At the r²SCAN (VASP, on a learned potential's structure, grain ang: 16, mesh ang: 32, relaxed ang: 10) level, the Ru (10-11) grain boundary with substitutional O at the tight site shows an E<sub>seg</sub> per defect of -1.38 eV and a grain boundary formation energy of -1.06 J m-2.
At the r2SCAN meta-GGA level, the Cl-doped Ir Σ7(123) grain boundary (small-volume substitutional site) shows an E<sub>seg</sub> per defect of -1.79 eV, a grain boundary formation energy of 0.49 J m-2, an excess volume of 0.978 angstrom and an area-specific resistance of 0.752 fΩ m².